Simulation summary

## rhombohedral ReB<sub>3</sub> (space group R-3m, rhombohedral)
DFT (PBEsol) results
ΔH<sub>f</sub>: -0.12 eV atom⁻¹

## AgSnSb (space group F-43m)
RPA@r2SCAN results
ΔH<sub>f</sub>: 0.13 eV atom⁻¹

## triclinic Cu<sub>2</sub>ZnCdGa<sub>2</sub>S<sub>6</sub> (space group P1, triclinic), (001) in-plane biaxial strain of +2.4%
DFT (PBEsol) results
calculated bandgap energy: 0.34 eV

## V3Nb (space group Cmcm)
r2SCAN meta-GGA results
volume per atom: 14.5 A^3/atom

## ZrHfCu (space group P4/nmm)
SevenNet-l3i5 (machine-learned potential) results
ΔH<sub>f</sub>: -0.15 eV atom⁻¹

## tetragonal Mo<sub>2</sub>Ru<sub>3</sub> (space group I4/mmm, tetragonal)
DFT (PBEsol) results
volume per atom: 14.5 A^3/atom

## KRbSn2O3 (space group R-3m)
MACE-MPA-0 (machine-learned potential) results
lowest q = 0 optical phonon frequency ν<sub>opt</sub> (minus sign if imaginary): 20.93 cm⁻¹

## cubic LiBa<sub>4</sub>Bi<sub>3</sub>O<sub>12</sub> (space group Im-3m, cubic)
AM05 results
remark: doubtful: it includes the strain energy of another functional's geometry
ΔH<sub>f</sub>: -1.78 eV atom⁻¹

## trigonal In<sub>3</sub>AlNAs<sub>3</sub> (space group P3m1, trigonal)
SevenNet-0 (machine-learned potential) results
ΔH<sub>f</sub>: -0.07 eV atom⁻¹

## orthorhombic Ti<sub>2</sub>Ru<sub>7</sub> (space group Fmmm, orthorhombic), under uniaxial strain of +1.5% in the [001] direction
optB88-vdW results
density of states within about 0.2 eV of the Fermi energy: 1.279 states/eV per atom

## La2SbTe (space group Fd-3m)
r2SCAN meta-GGA results
density of states within about 0.4 eV of the Fermi energy: 0.430 states/eV per atom

## rhombohedral Y<sub>4</sub>SeTe<sub>2</sub> (space group R-3m, rhombohedral)
DFT (PBEsol) results
ΔH<sub>f</sub>: -1.29 eV atom⁻¹

## orthorhombic La<sub>2</sub>NiAuGe<sub>4</sub> (space group Amm2, orthorhombic)
SevenNet-0 (machine-learned potential) results
shear modulus (VRH average): 20.52 GPa
Hill-averaged Young's modulus: 57.13 GPa
Poisson's ratio (Voigt–Reuss–Hill average): 0.392
longitudinal acoustic velocity (polycrystalline average): 3.772 km/s
polycrystalline transverse sound velocity: 1.589 km/s
Θ<sub>D</sub> (elastic): 193.8 K

## Ra2SrAl2As4 (space group C2/m), on the lattice of Ba2SrAl2As4
DFT (PBEsol) results
remark: doubtful: the gap is so narrow that the bands may be crossed or inverted
calculated minimum direct energy gap: 0.111 eV

## monoclinic C<sub>32</sub>H<sub>16</sub>O<sub>6</sub> (space group P2<sub>1</sub>/c, monoclinic)
r2SCAN+D3(BJ) results
remark: without LO-TO splitting
ω<sub>max</sub>(Γ): 3215 cm⁻¹

## Ba2ZnWO6 (space group Fm-3m)
DFT (PBEsol) results
K<sub>0</sub>: 143 GPa

## tetragonal HfNbV<sub>2</sub>N<sub>4</sub> (space group P4/mmm, tetragonal)
r2SCAN meta-GGA results
ΔH<sub>f</sub>: -1.43 eV atom⁻¹

## ZnMn2CrO6 (space group R3), +1.5% biaxial strain in the (0001) plane
r2SCAN meta-GGA results
strain perpendicular to the (0001) plane: -1.470 %

## tetragonal W<sub>5</sub>Mo<sub>4</sub>Fe (space group P4/mmm, tetragonal)
SevenNet-l3i5 (machine-learned potential) results
volume per atom: 15.5 A^3/atom

## tetragonal Mo<sub>5</sub>Ge<sub>3</sub> (space group I4/mcm, tetragonal), under uniaxial strain of +1.5% in the [001] direction
HSE06 hybrid DFT results
calculated bandgap energy: 0.00 eV
experiment: unstrained Mo5Ge3 (I4/mcm): band gap 0 eV (metallic, no gap)

## monoclinic Co<sub>3</sub>AgSn<sub>3</sub> (space group Cm, monoclinic)
DFT (PBEsol) results
net spin moment: 0.14 μB per atom

## trigonal MnGa<sub>2</sub>S<sub>4</sub> (space group P-3m1, trigonal)
DFT-LDA results
remark: not the ground state
density of states within about 0.2 eV of the Fermi energy: 0.267 states/eV per atom
spin polarisation near the Fermi level: 32.15 %
largest atomic spin magnetic moment: 4.038 μ_B

## cubic Mg<sub>6</sub>TiO<sub>8</sub> (space group Fm-3m, cubic), under uniaxial strain of +2% in the [001] direction
DFT-LDA results
remark: doubtful
CBM effective mass: 2.66 m0

## Mn2As2O7 (space group C2/m), spins ferromagnetic
HSE06 hybrid DFT results
largest atomic spin magnetic moment: 4.609 μ_B

## tetragonal NbCo<sub>4</sub>Al<sub>3</sub> (space group I4/mmm, tetragonal), +2% biaxial strain in (001), no Poisson relaxation
PBEsol+DMFT results
calculated bandgap energy: 0.00 eV

## monoclinic C<sub>24</sub>H<sub>14</sub>N<sub>2</sub>O<sub>2</sub>Te<sub>2</sub> (space group P2<sub>1</sub>/c, monoclinic)
rVV10 results
lowest q = 0 optical phonon frequency ν<sub>opt</sub> (minus sign if imaginary): 15.08 cm⁻¹

## rhombohedral Sb<sub>4</sub>Te<sub>3</sub> (space group R-3m, rhombohedral), under uniaxial strain of -4.5% in the [11-20] direction
HSE06 hybrid DFT results
volume per atom: 32.2 A^3/atom

## Sr2CuP2O8 (space group C2/m)
HSE06 hybrid DFT results
largest atomic spin magnetic moment: 0.725 μ_B
median optical excitation energy: 13.90 eV

## Ba3As2N (space group P-62m)
HSE06 hybrid DFT results
calculated bandgap energy: 0.86 eV

## rhombohedral Li<sub>4</sub>RhAg<sub>3</sub> (space group R-3m, rhombohedral)
PET-MAD-S 1.6 (machine-learned potential) results
remark: without LO-TO splitting
ω<sub>max</sub>(Γ): 429 cm⁻¹

## SrAcFeO4 (space group I4mm), spins parallel
r2SCAN meta-GGA results
density of states within about 0.4 eV of the Fermi energy: 0.239 states/eV per atom
spin polarisation near the Fermi level: -65.98 %
largest atomic spin magnetic moment: 3.831 μ_B

## 1T-VTe<sub>2</sub>, under uniaxial strain of +0.5% in the [0001] direction
PBEsol+DMFT results
largest long-lived d-shell local moment in the paramagnetic state: 0.948 μ_B
highest instantaneous on-site magnetic moment of the d electrons: 2.123 μ_B
mass enhancement m*/m: 1.912